DFT results

With r²SCAN, we obtain for an O atom (bonded to 2 In and 1 Ga; 3.21 Å from the defect) at interstitial H (charge -1; as H on metal; nearest metals Ga at 1.6 Å, Ga at 2.0 Å, Ga at 2.8 Å, Zn at 3.3 Å and In at 3.4 Å) in amorphous InGaZnO4 of low density (4.75 g/cm³) (remark: such values missed their lab check; a learned potential made the glass; usually not the lowest form at this charge) a C_Q(¹⁷O) of 5.08 MHz and an electric-field-gradient (EFG) asymmetry η of 0.53.